Computed values

RuCr<sub>2</sub>S<sub>5</sub> [#15] | r2SCAN+rVV10 | formation energy -0.9 eV per atom
PdGeS<sub>3</sub> [#12], spin polarization neglected | r2SCAN+rVV10 | formation energy -0.4 eV per atom
Ga2Ge7 [P-3m1] | r²SCAN | formation energy 0.0 eV per atom
Fe15Pd [Pm-3m] | r²SCAN | formation energy 0.0 eV per atom
In<sub>3</sub>Ni<sub>2</sub>Sc<sub>4</sub>Si [#10] | r²SCAN | formation energy -0.6 eV per atom
MoSc<sub>2</sub>N<sub>3</sub> [#194] | r²SCAN | formation energy -1.6 eV per atom
FeK<sub>4</sub>Te<sub>3</sub> [#1] | HSE | formation energy -1.0 eV per atom
CaPbBi2O8 [P2] | r²SCAN | formation energy -1.3 eV per atom
Ba3FeTiN4 [P4/nmm] | r²SCAN | formation energy -1.0 eV per atom
Fe<sub>8</sub>ZrLu<sub>7</sub>C<sub>8</sub> [#115] | r²SCAN | formation energy -0.3 eV per atom
MnF<sub>3</sub> [#15] | r2SCAN+U+rVV10 | formation energy -2.8 eV per atom; vs expt.: formation enthalpy -1071 kJ/mol, or -2.775 eV/atom (298.15 K)
IrSnTeSe<sub>6</sub> [#149] | r2SCAN+rVV10 | formation energy -0.1 eV per atom
Zn<sub>2</sub>AlO<sub>6</sub>As [#11] | r2SCAN+rVV10 | formation energy -1.9 eV per atom
TiSr<sub>2</sub>SiO<sub>6</sub> [#2] | r²SCAN | formation energy -3.3 eV per atom
V<sub>2</sub>GaInO<sub>6</sub> [#12] | r2SCAN+U | formation energy -2.3 eV per atom
CrC3O6 [C2/c] | r2SCAN+U+rVV10 | formation energy -1.5 eV per atom
Sn4O5F6 [Cmmm] | HSE | formation energy -1.9 eV per atom
Ru<sub>3</sub>Si [#11] | r²SCAN | formation energy -0.3 eV per atom
Tm4FeSbO10 [Pm] | r2SCAN+U | formation energy -3.2 eV per atom
Co7Ge3 [C2/m] | r²SCAN | formation energy 0.0 eV per atom
Sc<sub>5</sub>C<sub>3</sub>As [#58] | r²SCAN | formation energy -0.8 eV per atom
MgZn2FeSn2O8 [P2221] | r2SCAN+U | formation energy -2.0 eV per atom
MnCo<sub>2</sub>SiO<sub>6</sub> [#13] | r2SCAN+U | formation energy -2.0 eV per atom
TiW2O6 [Cmmm] | r2SCAN+U | formation energy -2.2 eV per atom
YMo2N5 [Cmm2] | r²SCAN | formation energy -0.7 eV per atom
CrSBr [#164] | r2SCAN+rVV10 | formation energy -1.0 eV per atom
Be<sub>2</sub>Sb<sub>2</sub>O<sub>7</sub> [#2] | r²SCAN | formation energy -2.0 eV per atom
AlYAs<sub>2</sub> [#140] | r2SCAN+rVV10 | formation energy -1.0 eV per atom
Al<sub>3</sub>V<sub>12</sub>C<sub>8</sub> [#193] | r²SCAN | formation energy -0.6 eV per atom
Nb<sub>2</sub>Te<sub>5</sub> [#11] | r²SCAN | formation energy -0.5 eV per atom
RuTiO<sub>4</sub> [#31] | r2SCAN+U | formation energy -2.3 eV per atom
Ba3Sc2P4 [C2/c] | r²SCAN | formation energy -1.4 eV per atom